Computed values

C4H4Cl2HgN2 (C2/c) / DFT (LDA) / conduction-band effective mass: 2.04 m_0